Simulation summary

compound & symmetry & system & theory & E(ε) − E(0) [meV per atom] & axial stress under uniaxial loading (tensile positive) [GPa] \\
\hline
tungsten(VI) oxide (WO$_3$) & P-42$_1$m, tetragonal & uniaxial strain ε = +1% along [110] & MACE-MPA-0 (machine-learned potential) & 0.658 & 1.508 \\